Calculated properties

bare Co(0001), surface Co atom (bonded to 9 Co, and to Cl of the adsorbate; level with the adsorbate-free surface's top heavy atom; one of 6 alike) beside reacted SOCl2 (split into S (on Co), O (on Co) and 2 × Cl (on Co)), coverage 1.19 per nm² | r²SCAN+rVV10 (remark: other products may be lower) | shortest bond length Co-Co: 2.41 Å | longest bond length Co-Co: 2.48 Å | bond length Co-Cl (to the adsorbate): 2.33 Å